Calculated properties

Formula & Space group & System & Theory & Remark & Result \\
\hline
wurtzite MgTe & - & Nb(Mg) center, 1 out of 24 & r2SCAN meta-GGA & - & total spin moment m_s of the cell 3 μ_B; largest single-site spin moment (m_max) 2.148 μ_B \\
Mn₂VS₄(110) surface & C2/m & 9.2 Å slab & HSE06 hybrid DFT & doubtful: it includes the strain energy of another functional's geometry & E_surf 0.49 J/m^2 \\
Ca₂Pt₃Zn & R-3m & Oᵢ⁰ center, 24 atoms per supercell, pure elements as reference & MACE-MPA-0 (machine-learned potential) & - & ΔE_f -1.49 eV \\
Mg₅Zn₃ & P6₃/mcm & Sn(Mg) center (8-fold site), 1 out of 20 & r2SCAN meta-GGA & - & electronic DOS in a window of about ±0.4 eV centered on the Fermi energy 0.333 states/eV per atom \\
NbW₃ & Fm-3m & V(W)⁰ center (next to 4 Nb and 4 W), 32-atom simulation cell & r2SCAN meta-GGA & - & electronic DOS in a window of about ±0.4 eV centered on the Fermi energy 0.518 states/eV per atom \\
V₈Rh & I4/mmm & Vac(V)⁰ center (next to 2 Rh and 6 V), 27-atom simulation cell & r2SCAN+rVV10+SOC & - & electronic DOS in a window of about ±0.4 eV centered on the Fermi energy 1.181 states/eV per atom \\
In5NP2As2 & Cm & (010) surface, 4.1 Å film & HISS & - & valence band maximum below the vacuum level 6.05 eV \\
NbSe2 & P63/mmc & As substituting for Nb (site 1 of 2), 1 in 12 & DFT (PBEsol) & doubtful: it includes the strain energy of another functional's geometry & ΔE_sub 3.36 eV \\
Li₂NiO₃(010) surface & C2/m & 8.4 Å slab & r2SCAN meta-GGA & doubtful & electron affinity 5.74 eV \\
V₈Al(110) surface & I4/mmm & 12.6 Å slab & DFT (PBEsol) & - & vacuum work function 4.86 eV \\
YV₆Sn₆ & P6/mmm & - & vdW-DF2 & - & electronic DOS in a window of about ±0.4 eV centered on the Fermi energy 0.670 states/eV per atom \\
CaIn2Ir4Ge4 & - & (001) film, about 13 Å thick (on the ordered crystal's own axes) & vdW-DF3-opt1 & - & vacuum work function 5.04 eV \\